DFT results

1. Ti3MoSi4 [Cmc21], neutral B interstitial, 32-atom cell: DFT (LDA) DOS within ~0.4 eV of E_F 0.579 states/eV per atom